Calculated properties

monoclinic Cl6KNb (space group P21, no. 4)
functional: r2SCAN+rVV10
ΔHf: -1.78 eV/atom